Relaxed structures from a DFT study of O on As's site in Al8SbAs7 (F-43m)

They can include metastable forms and reference structures, such as a clean host or a free molecule. Learned potentials proposed many of the starting structures, and made any amorphous part.

A periodic cell (Al32As27OSb4, charge +1), relaxed in r2SCAN:
64
Lattice="0 11.485 0 -11.485 0 0 0 0 11.485" pbc="T T T"
As -8.6 8.632 0.01
As -2.885 8.601 0.025
Sb -11.465 11.478 0.036
As -5.723 0.112 0.129
As -2.952 2.85 0.128
Al -7.619 4.584 1.159
Al -1.438 4.307 1.435
Al -10.117 7.237 1.408
Al -7.165 10.078 1.44
Al -9.987 1.485 1.544
Al -4.241 7.224 1.549
Al -1.521 10.011 1.504
Al -4.438 1.582 1.787
As -2.885 0.014 2.924
As -8.462 0.12 2.896
As -0.015 2.858 2.883
As -2.953 5.612 2.893
As -8.696 5.802 2.902
As -5.742 8.62 2.881
As -0.02 8.639 2.901
O -5.379 2.567 3.176
Al -6.826 1.648 4.095
Al -4.439 3.954 4.16
Al -1.404 1.396 4.345
Al -9.988 4.197 4.257
Al -7.142 7.162 4.309
Al -1.515 7.155 4.257
Al -4.222 9.953 4.286
Al -9.981 10.093 4.314
As -8.463 2.846 5.624
As -5.722 5.614 5.63
Sb -5.698 0.001 5.741
As -2.885 2.818 5.726
Sb -11.464 5.705 5.749
As -8.586 8.602 5.733
As -2.847 8.57 5.762
As -11.445 11.468 5.758
Al -9.982 1.428 7.134
Al -7.164 4.301 7.148
Al -4.309 7.106 7.135
Al -1.521 4.238 7.215
Al -9.988 7.235 7.226
Al -7.231 10 7.227
Al -1.412 10.035 7.192
Al -4.221 1.456 7.272
As -8.586 0.009 8.625
As -0.02 2.842 8.589
As -5.743 2.859 8.607
As -8.6 5.731 8.594
As -2.884 5.717 8.625
As -11.474 8.603 8.624
As -5.718 8.62 8.608
As -2.848 11.465 8.656
Al -4.241 4.192 10.001
Al -10.116 4.334 9.991
Al -7.244 7.25 9.976
Al -1.454 7.18 10.047
Al -9.988 10.001 9.992
Al -7.143 1.433 10.065
Al -1.516 1.485 10.071
Al -4.309 10.092 10.121
As -8.695 2.84 11.425
Sb -5.693 5.748 11.477
As -0.025 5.752 11.476

A periodic cell (Al32As27OSb4, charge -1), relaxed in r2SCAN with forces of up to 0.14 eV/Å left:
64
Lattice="0 11.485 0 -11.485 0 0 0 0 11.485" pbc="T T T"
As -5.71 0.148 0.132
As -2.902 2.884 0.056
Sb -5.909 5.553 0.188
Al -1.407 4.327 1.411
Al -10.086 7.224 1.407
Al -7.187 10.102 1.433
Al -10.022 1.456 1.457
Al -4.325 7.162 1.486
Al -1.544 9.966 1.48
Al -4.281 1.619 1.744
Al -7.484 3.956 1.783
As -8.536 0.104 2.854
As -11.475 2.88 2.86
As -2.901 5.681 2.854
As -8.714 5.808 2.876
As -5.756 8.623 2.861
As -0.021 8.638 2.874
As -2.841 11.477 2.907
O -5.007 2.634 3.106
Al -6.961 2.063 3.678
Al -4.281 3.994 4.12
Al -1.537 7.226 4.24
Al -1.381 1.414 4.324
Al -10.02 4.282 4.282
Al -7.179 7.146 4.28
Al -4.296 10.032 4.273
Al -9.989 10.104 4.268
Sb -5.848 0.214 5.525
As -8.537 2.885 5.636
As -5.71 5.604 5.592
As -2.84 2.832 5.747
As -8.59 8.625 5.715
As -2.907 8.621 5.744
As -11.442 11.475 5.749
Sb -0.051 5.761 5.773
Al -9.989 1.471 7.122
Al -7.187 4.304 7.124
Al -4.348 7.125 7.12
Al -7.202 10.084 7.141
Al -4.295 1.464 7.189
Al -9.99 7.263 7.213
Al -1.442 10.059 7.165
Al -1.543 4.26 7.258
As -8.59 0.025 8.6
As -5.754 2.876 8.599
As -0.021 2.866 8.587
As -2.945 5.739 8.644
As -8.609 5.752 8.579
As -5.764 8.625 8.598
As -0.017 8.623 8.602
As -2.908 11.48 8.603
Al -1.537 1.498 9.998
Al -10.086 4.332 10
Al -7.232 7.181 10.043
Al -1.476 7.189 10.034
Al -9.989 10.01 9.962
Al -7.179 1.461 10.076
Al -4.327 4.253 10.062
Al -4.348 10.103 10.099
As -8.715 2.861 11.416
As -0.009 5.777 11.447
As -8.607 8.644 11.473
As -2.944 8.58 11.484
Sb -0.051 11.45 11.462

A periodic cell (Al32As27OSb4, charge -1), relaxed in r2SCAN with forces of up to 0.32 eV/Å left:
64
Lattice="0 11.485 0 -11.485 0 0 0 0 11.485" pbc="T T T"
As -8.56 8.616 -0.001
Sb -5.824 5.566 0.145
As -5.644 0.173 0.176
Al -1.371 4.328 1.386
Al -10.027 7.18 1.417
Al -7.125 10.09 1.43
Al -10.031 1.44 1.453
Al -4.257 7.165 1.48
Al -1.503 9.956 1.48
Al -7.367 4.015 1.701
Al -4.199 1.804 1.821
As -2.824 5.711 2.835
As -8.647 11.449 2.845
As -11.477 2.848 2.858
O -6.765 2.854 2.86
As -8.653 5.739 2.884
As -11.477 8.593 2.862
As -5.724 8.592 2.858
As -2.811 11.473 2.887
Al -4.205 3.866 3.88
Al -7.355 1.69 4.025
Al -1.507 7.223 4.24
Al -4.251 10.012 4.232
Al -1.365 1.371 4.34
Al -10.037 4.255 4.27
Al -7.125 7.095 4.291
Al -10.023 10.003 4.303
As -5.645 5.533 5.541
Sb -5.794 0.146 5.567
As -2.815 2.829 5.715
As -8.65 2.87 5.75
As -8.551 8.578 5.721
As -2.893 8.608 5.735
Sb -0.02 5.761 5.769
As -11.428 11.424 5.768
Al -7.125 4.284 7.106
Al -4.325 7.078 7.087
Al -10.025 1.406 7.189
Al -4.245 1.479 7.181
Al -1.505 4.233 7.236
Al -9.945 7.224 7.229
Al -7.183 10.032 7.169
Al -1.432 10.023 7.175
As -11.475 2.849 8.598
As -5.721 2.853 8.6
As -8.552 5.715 8.583
As -2.896 5.727 8.615
As -11.463 8.593 8.602
As -5.716 8.6 8.6
As -8.553 11.479 8.62
As -2.89 11.464 8.591
Al -1.502 1.476 9.972
Al -4.258 4.233 10.028
Al -10.027 4.298 10.012
Al -7.19 7.172 10.031
Al -1.434 7.165 10.03
Al -9.947 9.97 9.972
Al -7.125 1.428 10.098
Al -4.319 10.108 10.118
As -11.433 5.76 11.436
Sb -0.021 11.427 11.437
As -8.652 2.834 11.458
As -2.821 2.88 11.482
As -2.894 8.578 11.471

A periodic cell (Al32As27OSb4, charge +1), relaxed in HSE06 with forces of up to 0.14 eV/Å left:
64
Lattice="0 11.485 0 -11.485 0 0 0 0 11.485" pbc="T T T"
As -5.788 0.006 0
As -0.004 5.722 0.006
As -2.887 8.618 0.01
As -3.003 2.85 0.122
Sb -5.76 5.627 0.112
Al -1.432 4.27 1.427
Al -10.005 7.102 1.432
Al -7.209 10.03 1.398
Al -10.017 1.466 1.471
Al -4.283 7.252 1.502
Al -1.562 10.046 1.51
Al -4.7 1.568 1.573
Al -7.083 3.888 1.599
O -6.117 2.488 2.49
As -8.486 5.612 2.843
As -2.799 5.805 2.847
As -11.443 8.645 2.833
As -8.605 11.482 2.833
As -3.009 0.121 2.853
As -11.478 2.869 2.865
As -5.755 8.642 2.869
Al -7.08 1.597 3.89
Al -9.961 4.243 4.237
Al -1.439 1.434 4.266
Al -7.155 7.159 4.27
Al -1.423 7.305 4.266
Al -4.238 10.005 4.254
Al -10.039 10.071 4.31
Al -3.89 4.71 4.7
Sb -5.753 0.11 5.621
As -8.491 2.843 5.601
As -0.007 0.022 5.718
Sb -11.448 5.745 5.742
As -8.593 8.601 5.699
As -2.811 2.854 5.798
As -5.742 5.793 5.804
As -2.855 8.639 5.757
Al -10.006 1.437 7.106
Al -7.166 4.26 7.161
Al -4.283 7.239 7.237
Al -9.961 7.25 7.242
Al -7.227 10.025 7.167
Al -1.416 10.076 7.183
Al -4.29 1.507 7.252
Al -1.43 4.272 7.301
As -2.888 0.012 8.604
As -11.45 2.84 8.642
As -5.754 2.877 8.644
As -8.594 5.71 8.593
As -2.858 5.763 8.638
As -5.76 8.643 8.643
As -0.004 8.61 8.609
As -8.625 11.473 8.57
Al -7.212 1.398 10.024
Al -1.569 1.51 10.04
Al -4.235 4.257 10.014
Al -7.231 7.168 10.028
Al -9.995 9.98 9.979
Al -10.031 4.309 10.066
Al -1.421 7.189 10.076
Al -4.306 10.077 10.072
As -8.607 2.828 11.481
As -8.624 8.576 11.474
Sb -0.035 11.473 11.466

A periodic cell (Al32As27OSb4, net moment 1 μB), relaxed in HSE06:
64
Lattice="0 11.485 0 -11.485 0 0 0 0 11.485" pbc="T T T"
As -5.765 0.026 0.023
As -8.601 2.846 0.004
As -11.48 5.729 0.018
As -2.884 8.619 0.014
As -2.991 2.854 0.114
Sb -5.768 5.635 0.112
Al -1.454 4.301 1.442
Al -10.003 7.118 1.446
Al -7.193 10.038 1.409
Al -10.014 1.475 1.476
Al -4.253 7.226 1.514
Al -1.557 10.043 1.522
Al -4.678 1.602 1.61
Al -7.079 3.901 1.621
O -6.181 2.454 2.461
As -8.493 5.623 2.845
As -8.605 11.483 2.844
As -2.992 0.122 2.864
As -0.002 2.873 2.867
As -2.809 5.795 2.889
As -11.445 8.647 2.854
As -5.748 8.627 2.87
Al -7.082 1.61 3.904
Al -9.966 4.245 4.24
Al -1.452 1.452 4.303
Al -7.144 7.141 4.294
Al -1.442 7.29 4.268
Al -4.237 10.005 4.253
Al -10.028 10.068 4.315
Al -4.188 4.388 4.384
Sb -5.749 0.116 5.623
As -8.495 2.849 5.613
As -11.483 0.019 5.721
As -8.581 8.604 5.712
As -2.813 2.899 5.79
Sb -11.448 5.752 5.75
As -5.699 5.773 5.77
As -2.852 8.647 5.764
Al -10.004 1.444 7.112
Al -7.144 4.294 7.138
Al -4.254 1.522 7.227
Al -9.952 7.249 7.248
Al -4.282 7.209 7.209
Al -7.215 10.035 7.177
Al -1.415 10.084 7.188
Al -1.444 4.273 7.291
As -8.614 0.001 8.581
As -2.888 0.017 8.614
As -11.441 2.856 8.639
As -5.747 2.878 8.628
As -8.58 5.715 8.602
As -2.854 5.767 8.646
As -11.482 8.616 8.612
As -5.739 8.644 8.631
Al -7.193 1.412 10.038
Al -1.554 1.521 10.035
Al -4.24 4.259 10.015
Al -7.215 7.185 10.026
Al -9.986 9.988 9.984
Al -10.026 4.317 10.071
Al -1.415 7.191 10.082
Al -4.307 10.082 10.083
As -8.615 8.584 11.48
Sb -0.035 11.474 11.472

A periodic cell (Al32As27OSb4, charge -1), relaxed in HSE06 with forces of up to 0.29 eV/Å left:
64
Lattice="0 11.485 0 -11.485 0 0 0 0 11.485" pbc="T T T"
As -8.575 8.632 0.003
As -5.677 0.152 0.141
Sb -5.921 5.505 0.237
Al -1.397 4.34 1.398
Al -10.042 7.195 1.419
Al -7.16 10.105 1.438
Al -10.042 1.449 1.459
Al -4.322 7.157 1.482
Al -1.529 9.947 1.485
Al -4.188 1.677 1.693
Al -7.398 3.851 1.887
As -2.841 5.744 2.845
As -8.639 0.005 2.857
O -4.734 2.821 2.921
As -0.009 2.875 2.865
As -8.667 5.754 2.882
As -5.757 8.613 2.867
As 0.001 8.61 2.872
As -2.827 11.476 2.889
Al -7.321 1.913 3.825
Al -4.187 4.043 4.06
Al -4.311 10.059 4.249
Al -1.388 1.4 4.337
Al -10.041 4.282 4.288
Al -7.162 7.122 4.294
Al -1.536 7.269 4.253
Al -10.031 10.044 4.306
Sb -5.886 0.236 5.499
As -5.677 5.593 5.588
As -2.825 2.849 5.747
As -8.64 2.883 5.733
As -8.573 8.606 5.725
As -2.942 8.644 5.745
Sb -0.057 5.782 5.78
As -11.452 11.457 5.771
Al -7.162 4.299 7.12
Al -4.354 7.123 7.126
Al -7.193 10.079 7.145
Al -10.028 1.434 7.182
Al -4.311 1.488 7.162
Al -9.969 7.253 7.238
Al -1.462 10.05 7.174
Al -1.528 4.255 7.276
As -8.573 0.011 8.62
As -5.754 2.872 8.611
As -0.001 2.866 8.613
As -8.577 5.737 8.592
As -2.941 5.742 8.646
As -5.765 8.615 8.61
As -0.015 8.615 8.608
As -2.941 11.482 8.579
Al -1.535 1.485 9.957
Al -10.042 4.317 10.028
Al -1.467 7.181 10.043
Al -9.97 9.984 9.972
Al -7.163 1.447 10.1
Al -4.323 4.26 10.068
Al -7.205 7.153 10.071
Al -4.352 10.097 10.1
As -11.46 5.775 11.447
Sb -0.056 11.442 11.443
As -8.67 2.856 11.472
As -2.843 2.894 11.479
As -2.941 8.578 11.483

A periodic cell (Al32As27OSb4, charge +1), relaxed in DD-RSH-CAM with forces of up to 0.24 eV/Å left:
64
Lattice="0 11.485 0 -11.485 0 0 0 0 11.485" pbc="T T T"
As -5.795 0.009 0.008
As -8.604 2.828 -0.001
As 0 5.722 0.011
As -2.886 8.616 0.006
As -3.007 2.851 0.12
Sb -5.764 5.624 0.118
Al -1.435 4.27 1.428
Al -10.005 7.104 1.439
Al -7.208 10.021 1.402
Al -10.023 1.468 1.468
Al -4.284 7.249 1.496
Al -1.564 10.05 1.504
Al -4.705 1.573 1.579
Al -7.073 3.878 1.605
O -6.115 2.487 2.49
As -8.601 0.003 2.825
As -8.484 5.603 2.841
As -2.801 5.808 2.845
As -11.448 8.652 2.834
As -3.009 0.123 2.857
As -11.478 2.872 2.867
As -5.75 8.637 2.873
Al -7.072 1.602 3.882
Al -9.963 4.244 4.242
Al -1.438 1.437 4.27
Al -7.162 7.159 4.268
Al -1.421 7.302 4.266
Al -4.241 10.008 4.259
Al -10.029 10.07 4.304
Al -3.893 4.707 4.695
Sb -5.754 0.118 5.618
As -8.485 2.843 5.598
As -0.005 0.013 5.711
Sb -11.45 5.745 5.741
As -8.593 8.601 5.705
As -2.812 2.856 5.801
As -5.743 5.796 5.798
As -2.855 8.638 5.756
Al -10.011 1.439 7.1
Al -4.29 1.504 7.249
Al -7.163 4.264 7.16
Al -9.964 7.244 7.241
Al -4.284 7.237 7.237
Al -7.223 10.03 7.165
Al -1.418 10.079 7.183
Al -1.426 4.273 7.299
As -2.891 0.011 8.608
As -11.451 2.838 8.646
As -5.754 2.876 8.641
As -8.593 5.711 8.597
As -2.856 5.761 8.639
As -5.758 8.646 8.643
As -0.004 8.61 8.605
As -8.628 11.475 8.565
Al -7.212 1.397 10.021
Al -1.567 1.504 10.046
Al -4.242 4.262 10.015
Al -7.224 7.165 10.03
Al -9.997 9.98 9.977
Al -10.03 4.309 10.068
Al -1.416 7.187 10.076
Al -4.31 10.081 10.079
As -8.626 8.572 11.471
Sb -0.032 11.469 11.465

A periodic cell (Al32As27OSb4, net moment 1 μB), relaxed in DD-RSH-CAM with forces of up to 0.25 eV/Å left:
64
Lattice="0 11.485 0 -11.485 0 0 0 0 11.485" pbc="T T T"
As -5.771 0.029 0.027
As -8.597 2.841 0.008
As -11.478 5.728 0.015
As -2.883 8.621 0.013
As -2.995 2.857 0.117
Sb -5.767 5.629 0.119
Al -1.453 4.303 1.442
Al -10.002 7.115 1.448
Al -7.194 10.032 1.411
Al -10.018 1.475 1.477
Al -4.255 7.225 1.508
Al -1.557 10.048 1.519
Al -4.685 1.608 1.615
Al -7.071 3.89 1.628
O -6.179 2.454 2.46
As -8.601 0.003 2.84
As -8.488 5.618 2.846
As -2.995 0.124 2.864
As -0.004 2.875 2.87
As -2.812 5.795 2.886
As -11.448 8.648 2.852
As -5.743 8.624 2.873
Al -7.073 1.618 3.893
Al -9.968 4.247 4.242
Al -1.451 1.449 4.304
Al -7.147 7.142 4.296
Al -1.44 7.285 4.269
Al -4.24 10.008 4.257
Al -10.027 10.07 4.31
Al -4.185 4.391 4.387
Sb -5.751 0.125 5.619
As -8.489 2.849 5.608
As -11.48 0.017 5.723
Sb -11.448 5.751 5.749
As -8.584 8.609 5.714
As -2.815 2.896 5.79
As -5.702 5.771 5.768
As -2.852 8.643 5.761
Al -10.003 1.449 7.111
Al -7.148 4.295 7.139
Al -4.255 1.517 7.226
Al -9.955 7.246 7.244
Al -4.284 7.208 7.209
Al -7.209 10.037 7.173
Al -1.416 10.083 7.187
Al -1.442 4.275 7.287
As -8.615 -0.001 8.577
As -2.886 0.016 8.615
As -11.446 2.856 8.642
As -5.745 2.878 8.623
As -8.583 5.718 8.605
As -2.853 5.766 8.645
As -11.481 8.615 8.61
As -5.739 8.645 8.634
Al -7.193 1.413 10.033
Al -1.556 1.518 10.042
Al -4.244 4.262 10.015
Al -7.21 7.18 10.03
Al -9.989 9.99 9.984
Al -10.023 4.313 10.073
Al -1.414 7.191 10.082
Al -4.308 10.087 10.087
As -8.616 8.582 11.477
Sb -0.032 11.475 11.472

A periodic cell (Al32As27OSb4, charge -1), relaxed in DD-RSH-CAM with forces of up to 0.22 eV/Å left:
64
Lattice="0 11.485 0 -11.485 0 0 0 0 11.485" pbc="T T T"
As -8.581 8.633 0.004
As -5.675 0.163 0.155
Sb -5.913 5.503 0.238
Al -10.061 1.441 1.447
Al -1.389 4.341 1.398
Al -10.042 7.191 1.423
Al -7.16 10.106 1.437
Al -4.321 7.157 1.478
Al -1.528 9.953 1.481
Al -4.178 1.702 1.707
Al -7.39 3.843 1.896
As -8.654 0.004 2.848
As -2.836 5.747 2.839
O -4.706 2.84 2.898
As -0.002 2.874 2.866
As -8.668 5.747 2.891
As -5.754 8.614 2.865
As -0.004 8.61 2.871
As -2.825 11.479 2.892
Al -7.343 1.896 3.844
Al -4.179 4.03 4.035
Al -4.309 10.059 4.249
Al -1.385 1.402 4.337
Al -10.061 4.293 4.296
Al -7.16 7.122 4.296
Al -1.532 7.264 4.256
Al -10.036 10.041 4.308
Sb -5.875 0.233 5.505
As -5.674 5.583 5.577
As -2.826 2.847 5.745
As -8.655 2.892 5.735
As -8.576 8.604 5.726
As -2.937 8.646 5.742
Sb -0.063 5.789 5.788
As -11.456 11.455 5.77
Al -7.161 4.301 7.119
Al -4.352 7.118 7.117
Al -7.193 10.077 7.146
Al -10.036 1.432 7.183
Al -4.309 1.49 7.164
Al -9.975 7.249 7.235
Al -1.46 10.048 7.177
Al -1.528 4.258 7.27
As -8.577 0.012 8.619
As -5.753 2.874 8.61
As -0.005 2.868 8.614
As -8.582 5.736 8.591
As -2.94 5.743 8.644
As -5.759 8.611 8.613
As -0.011 8.615 8.609
As -2.938 11.482 8.579
Al -1.532 1.483 9.961
Al -10.042 4.315 10.033
Al -1.465 7.183 10.041
Al -9.975 9.988 9.976
Al -7.161 1.443 10.1
Al -4.321 4.262 10.067
Al -7.208 7.149 10.075
Al -4.351 10.106 10.106
As -11.46 5.777 11.446
Sb -0.063 11.435 11.436
As -8.668 2.847 11.478
As -2.836 2.9 11.476
As -2.94 8.579 11.481

A periodic cell (Al32As27OSb4, net moment 1 μB), relaxed in HSE06 with forces of up to 0.10 eV/Å left:
64
Lattice="0 11.485 0 -11.485 0 0 0 0 11.485" pbc="T T T"
As -11.475 5.731 0.015
As -8.586 8.621 0.019
As -8.491 2.889 0.123
Sb -5.758 5.623 0.113
Al -4.184 1.357 1.354
Al -1.449 4.296 1.433
Al -10.021 7.155 1.433
Al -7.148 10.087 1.44
Al -9.975 1.493 1.49
Al -4.25 7.213 1.476
Al -1.438 9.946 1.463
Al -7.076 4.125 1.844
As -2.813 11.435 2.845
As -8.49 0.133 2.888
As -0.005 2.869 2.866
As -2.99 5.629 2.875
As -8.601 5.734 2.91
As -11.452 8.584 2.884
As -5.742 8.612 2.864
O -6.18 3.288 3.292
Al -7.077 1.843 4.132
Al -4.675 4.137 4.144
Al -1.552 7.18 4.23
Al -4.254 10.006 4.229
Al -1.448 1.432 4.293
Al -10.028 4.267 4.271
Al -7.192 7.2 4.328
Al -10.004 10.114 4.29
Sb -5.749 0.119 5.616
As -2.989 2.873 5.624
As -11.475 0.017 5.728
As -8.605 2.908 5.74
As -5.78 5.718 5.717
As -2.884 8.613 5.726
As -8.615 8.652 5.747
Sb -0.03 5.756 5.752
Al -4.309 7.141 7.138
Al -1.417 10.043 7.146
Al -10.028 1.436 7.157
Al -4.246 1.478 7.215
Al -1.55 4.231 7.176
Al -7.192 4.327 7.201
Al -9.995 7.241 7.235
Al -7.203 10.058 7.187
As -8.588 0.024 8.614
As -11.452 2.89 8.581
As -5.738 2.866 8.608
As -2.884 5.73 8.605
As -8.616 5.753 8.646
As -11.48 8.62 8.614
As -5.739 8.59 8.583
As -2.853 11.47 8.588
Al -1.434 1.47 9.949
Al -4.255 4.237 10.005
Al -1.414 7.146 10.036
Al -9.962 9.99 9.987
Al -4.286 10.018 10.02
Al -7.147 1.44 10.082
Al -10.003 4.294 10.112
Al -7.205 7.192 10.053
As -2.813 2.853 11.43
As -2.852 8.584 11.463
Sb -11.45 11.478 11.477
As -5.699 11.461 11.457

A periodic cell (Al32As27OSb4, net moment 1 μB), relaxed in DD-RSH-CAM with forces of up to 0.25 eV/Å left:
64
Lattice="0 11.485 0 -11.485 0 0 0 0 11.485" pbc="T T T"
As -11.478 5.728 0.014
As -8.583 8.623 0.024
As -8.488 2.897 0.125
Sb -5.767 5.623 0.114
Al -4.185 1.355 1.352
Al -1.453 4.3 1.44
Al -10.023 7.154 1.43
Al -7.148 10.088 1.447
Al -9.968 1.501 1.495
Al -4.244 7.213 1.481
Al -1.442 9.941 1.467
Al -7.071 4.115 1.852
As -2.815 11.438 2.847
As -8.489 0.134 2.893
As -0.004 2.872 2.868
As -2.994 5.626 2.886
As -8.597 5.734 2.902
As -11.446 8.586 2.886
As -5.745 8.605 2.864
O -6.179 3.283 3.289
Al -7.073 1.849 4.124
Al -4.685 4.127 4.135
Al -1.556 7.186 4.224
Al -4.255 10.002 4.226
Al -1.451 1.438 4.293
Al -10.018 4.265 4.268
Al -7.193 7.194 4.33
Al -10.003 10.116 4.294
Sb -5.751 0.123 5.617
As -2.995 2.878 5.619
As -11.48 0.02 5.726
As -8.601 2.902 5.74
As -5.771 5.716 5.714
As -2.886 8.612 5.727
As -8.615 8.65 5.744
Sb -0.032 5.756 5.752
Al -4.309 7.141 7.14
Al -1.416 10.04 7.145
Al -10.027 1.432 7.157
Al -4.24 1.485 7.219
Al -1.557 4.223 7.179
Al -7.194 4.331 7.195
Al -9.99 7.243 7.238
Al -7.209 10.055 7.19
As -8.584 0.028 8.619
As -11.448 2.89 8.579
As -5.743 2.869 8.603
As -2.883 5.73 8.606
As -8.616 5.75 8.645
As -11.481 8.617 8.612
As -5.739 8.593 8.582
As -2.852 11.467 8.584
Al -1.44 1.474 9.943
Al -4.255 4.234 10.002
Al -1.414 7.146 10.036
Al -7.21 7.198 10.048
Al -9.955 9.983 9.982
Al -4.284 10.018 10.019
Al -7.147 1.447 10.085
Al -10.002 4.294 10.113
As -2.813 2.856 11.433
As -2.853 8.582 11.462
Sb -11.448 11.478 11.477
As -5.702 11.459 11.457
